DFT results

Q: What does TASK on r²SCAN geometries give for bulk InP (F-43m) in which 3.7% of the phosphorus sites are occupied by tellurium (impurity density 7.3×10²⁰ cm⁻³) (periodic array of neutral dopants, at the undoped r2SCAN+rVV10 lattice, no spin-orbit coupling) (remark: not checked against measurements; the sampled k-points may miss some valleys)?
A: The E$_{F}$ − E$_{C}$ is 0.740 eV.

Q: What does TASK on r²SCAN geometries give for heavily Ta-doped ZnO (P6₃mc) at a doping level of 8.8×10²⁰ cm⁻³ (2.08% of Zn replaced) (periodic array of neutral dopants, at the undoped r2SCAN lattice, site symmetry 3m, no spin-orbit coupling) (remark: not checked against measurements)?
A: The E$_{F}$ − E$_{CBM}$ of the pure host at equal electron concentration with a homogeneous compensating background charge is 0.987 eV.

Task: estimate the HSE06 on r²SCAN geometries result for 3C-SiC (F-43m) with As on 3.7% of the Si sites (1.8×10²¹ cm⁻³) (periodic array of neutral dopants, at the undoped r2SCAN lattice, no spin-orbit coupling) (remark: not checked against measurements).
Answer: E$_{F}$ − E$_{C}$ 0.736 eV

Task: estimate the LAK on r²SCAN geometries result for Zr-substituted In$_{2}$O$_{3}$ (Ia-3, 6.25% of the In sublattice, dopant concentration 1.9×10²¹ cm⁻³) (periodic array of neutral dopants, site beside 6 O, at the undoped r2SCAN lattice, site symmetry 2, no spin-orbit coupling) (remark: not checked against measurements; another form is close in energy, and other methods may prefer it).
Answer: E$_{F}$ − E$_{C}$ 1.532 eV

Q: What does LAK on r²SCAN geometries give for Ga-doped ZnO (P63mc, 2.78% of Zn sites substituted, 1.2×10²¹ cm⁻³) (periodic array of neutral dopants, at the undoped r2SCAN lattice, no spin-orbit coupling) (remark: not checked against measurements)?
A: The rigid-band Fermi level above the CBM of the pristine host at the same electron density is 1.181 eV and the Fermi-level density of states N(E$_{F}$) for the same number of electrons in rigid host bands is 2e+21 per eV per cm³.

Task: estimate the TASK on r²SCAN geometries result for InGaZnO$_{4}$:Ge (R3m, 25% substitution on the Zn site, [Ge] = 3.1×10²¹ cm⁻³) (crystal with Ga and Zn in separate layers, periodic array of neutral dopants, at the undoped r2SCAN lattice, no spin-orbit coupling) (remark: not checked against measurements; the Fermi level is uncertain).
Answer: E$_{F}$ − E$_{C}$ 2.574 eV

Q: What does DFT-r2SCAN give for bulk InP (F-43m) in which 1.56% of the phosphorus sites are occupied by selenium (impurity density 3.1×10²⁰ cm⁻³) (periodic array of neutral dopants, at the undoped r2SCAN+rVV10 lattice, no spin-orbit coupling) (remark: not checked against measurements; the sampled k-points may miss some valleys)?
A: The E$_{F}$ − E$_{C}$ is 0.830 eV.

Task: estimate the LAK on r²SCAN geometries result for monoclinic Ga$_{2}$O$_{3}$ (β phase, C2/m) with a substitutional Nb density of 9.5×10²⁰/cm³ (2.5% of the Ga lattice sites) (periodic array of neutral dopants, site beside 6 O, at the undoped r2SCAN lattice, site symmetry m, no spin-orbit coupling) (remark: not checked against measurements; dopant states pin the Fermi level, so the carrier count is an estimate).
Answer: E$_{F}$ − E$_{C}$ 0.660 eV

Task: estimate the LAK on r²SCAN geometries result for Sn-doped GaN (P63mc, 6.25% of Ga sites substituted, 2.7×10²¹ cm⁻³) (periodic array of neutral dopants, at the undoped r2SCAN lattice, no spin-orbit coupling) (remark: not checked against measurements).
Answer: E$_{F}$ − E$_{CBM}$ of the pure host at equal electron concentration with a homogeneous compensating background charge 1.865 eV

Task: estimate the TASK on r²SCAN geometries result for bromine-doped SnO$_{2}$ (space group P42/mnm) with 2.08% of the oxygen substituted (1.1×10²¹ dopant atoms/cm³) (periodic array of neutral dopants, at the undoped r2SCAN lattice, site symmetry m, no spin-orbit coupling) (remark: not checked against measurements; another form is close in energy, and other methods may prefer it).
Answer: E$_{F}$ − E$_{C}$ 1.210 eV

Q: What does TASK on r²SCAN geometries give for heavily F-doped ZnO (P6₃mc) at a doping level of 8.8×10²⁰ cm⁻³ (2.08% of O replaced) (periodic array of neutral dopants, at the undoped r2SCAN lattice, no spin-orbit coupling) (remark: not checked against measurements)?
A: The rigid-band Fermi level above the CBM of the pristine host at the same electron density is 0.979 eV and the Fermi-level density of states N(E$_{F}$) for the same number of electrons in rigid host bands is 1.7e+21 per eV per cm³.

Task: estimate the DFT-r2SCAN result for heavily Se-doped GaN (P6₃mc) at a doping level of 6.1×10²⁰ cm⁻³ (1.39% of N replaced) (periodic array of neutral dopants, at the undoped r2SCAN lattice, no spin-orbit coupling) (remark: not checked against measurements).
Answer: rigid-band Fermi level above the CBM of the pristine host at the same electron density 0.968 eV and Fermi-level density of states N(E$_{F}$) for the same number of electrons in rigid host bands 1.3e+21 per eV per cm³

Task: estimate the HSE06 on r²SCAN geometries result for Ge (Fd-3m) with Te on 3.12% of the Ge sites (1.4×10²¹ cm⁻³) (periodic array of neutral dopants, at the undoped r2SCAN lattice, no spin-orbit coupling, conduction band edge taken at L) (remark: not checked against measurements; the sampled k-points may miss some valleys).
Answer: E$_{F}$ − E$_{CBM}$ of the pure host at equal electron concentration with a homogeneous compensating background charge 0.647 eV

Task: estimate the LAK on r²SCAN geometries result for InGaZnO$_{4}$:Ti (R3m, 11.1% substitution on the Ga site, [Ti] = 1.4×10²¹ cm⁻³) (crystal with Ga and Zn in separate layers, periodic array of neutral dopants, at the undoped r2SCAN lattice, no spin-orbit coupling) (remark: not checked against measurements).
Answer: rigid-band Fermi level above the CBM of the pristine host at the same electron density 1.309 eV and Fermi-level density of states N(E$_{F}$) for the same number of electrons in rigid host bands 2.1e+21 per eV per cm³

Q: What does TASK on r²SCAN geometries give for InGaZnO$_{4}$:Sn (R3m, 11.1% substitution on the In site, [Sn] = 1.4×10²¹ cm⁻³) (crystal with Ga and Zn in separate layers, periodic array of neutral dopants, at the undoped r2SCAN lattice, no spin-orbit coupling) (remark: not checked against measurements)?
A: The E$_{F}$ − E$_{CBM}$ of the pure host at equal electron concentration with a homogeneous compensating background charge is 1.262 eV.

Q: What does LAK on r²SCAN geometries give for F-43m 3C-SiC with 1.56% P occupancy of the C site (7.6×10²⁰ cm⁻³) (periodic array of neutral dopants, at the undoped r2SCAN lattice, no spin-orbit coupling) (remark: not checked against measurements)?
A: The rigid-band Fermi level above the CBM of the pristine host at the same electron density is 0.410 eV and the Fermi-level density of states N(E$_{F}$) for the same number of electrons in rigid host bands is 3e+21 per eV per cm³.

Task: estimate the DFT-r2SCAN result for InGaZnO$_{4}$:Zr (R3m, 25% substitution on the Ga site, [Zr] = 3.1×10²¹ cm⁻³) (crystal with Ga and Zn in separate layers, periodic array of neutral dopants, at the undoped r2SCAN lattice, no spin-orbit coupling) (remark: not checked against measurements; the Fermi level is uncertain).
Answer: E$_{F}$ − E$_{C}$ 1.892 eV

Task: estimate the TASK on r²SCAN geometries result for B-doped ZnO (P63mc, 6.25% of Zn sites substituted, 2.6×10²¹ cm⁻³) (periodic array of neutral dopants, at the undoped r2SCAN lattice, no spin-orbit coupling) (remark: not checked against measurements; the Fermi level is uncertain).
Answer: E$_{F}$ − E$_{C}$ 1.483 eV

Q: What does DFT-r2SCAN give for In2O3 (Ia-3) with Sn on 1.56% of the In sites (4.8×10²⁰ cm⁻³) (periodic array of neutral dopants, site beside 6 O, at the undoped r2SCAN lattice, site symmetry -3, no spin-orbit coupling) (remark: not checked against measurements; another form is close in energy, and other methods may prefer it)?
A: The E$_{F}$ − E$_{CBM}$ of the pure host at equal electron concentration with a homogeneous compensating background charge is 0.846 eV.

Task: estimate the HSE06 on r²SCAN geometries result for SnO2 (P42/mnm) with Br on 3.12% of the O sites (1.7×10²¹ cm⁻³) (periodic array of neutral dopants, at the undoped r2SCAN lattice, site symmetry m, no spin-orbit coupling) (remark: not checked against measurements; another form is close in energy, and other methods may prefer it).
Answer: E$_{F}$ − E$_{C}$ 1.626 eV

Q: What does LAK on r²SCAN geometries give for Te-substituted InP (F-43m, P-site dopant fraction 6.25%, dopant concentration 1.2×10²¹ cm⁻³) (periodic array of neutral dopants, at the undoped r2SCAN+rVV10 lattice, no spin-orbit coupling) (remark: not checked against measurements; the sampled k-points may miss some valleys)?
A: The E$_{F}$ − E$_{C}$ is 0.876 eV.

Task: estimate the TASK on r²SCAN geometries result for monoclinic β-Ga$_{2}$O$_{3}$ (C2/m) with 5.56% of the O atoms replaced by Br (3.2×10²¹ cm⁻³) (periodic array of neutral dopants, site beside 3 Ga (1 of them tetrahedral), at the undoped r2SCAN lattice, no spin-orbit coupling) (remark: not checked against measurements; forms that distort the whole host were lower).
Answer: E$_{F}$ − E$_{CBM}$ of the pure host at equal electron concentration with a homogeneous compensating background charge 1.837 eV

Q: What does LAK on r²SCAN geometries give for GaAs (F-43m) with Se on 1.56% of the As sites (3.4×10²⁰ cm⁻³) (periodic array of neutral dopants, at the undoped r2SCAN lattice, no spin-orbit coupling) (remark: not checked against measurements; the sampled k-points may miss some valleys)?
A: The E$_{F}$ − E$_{C}$ is 0.520 eV.

Task: estimate the HSE06 on r²SCAN geometries result for InGaZnO$_{4}$:Zr (R3m, 11.1% substitution on the Zn site, [Zr] = 1.4×10²¹ cm⁻³) (crystal with Ga and Zn in separate layers, periodic array of neutral dopants, at the undoped r2SCAN lattice, no spin-orbit coupling) (remark: not checked against measurements).
Answer: E$_{F}$ − E$_{CBM}$ of the pure host at equal electron concentration with a homogeneous compensating background charge 2.001 eV